## reaction (Cp)* → cyclo[CCHCHCHCH]* + H* on Si-terminated TiSi(210) (axes b < c < a)
rev-vdW-DF2 results
remark: this method missed its lab check
activation barrier from the adsorbed reactant: 1.41 eV